Computed values

| Crystal | Symmetry | Case | Functional | Magnetization M [Bohr magnetons per atom] |
|---|---|---|---|---|
| Cr2S4Zr | C2/m, no. 12 | FM | vdW-DF2 | 0.90 |